First-principles data

H/Si(100), coverage 6.8 H nm⁻², adsorbed on the clean p(2×2) buckled-dimer reconstruction, removal of one surface atom as SiH(g), 1.18 nm² cell by r2SCAN+rVV10 (remark: not checked against measurements; an upper bound) → removal energy at the easiest site found, with any ligands taken from the surface 6.92 eV
Si0.5Ge0.5(100)-(2×1):H surface (one H on each dimer atom) with 6.5 O per nm² then adsorbed, removal of one surface atom as SiO(g), 1.23 nm² cell by r2SCAN+rVV10 (remark: not checked against measurements; a rebuilt layer, which a real surface needn't reach; an upper bound; one random arrangement of the alloy) → removal energy at the easiest site found, with any ligands taken from the surface 4.24 eV